Simulation summary

mBEEF gives cubic HfFeZn₄ (space group F4̄3m) a volume of 13.7 Å³/atom.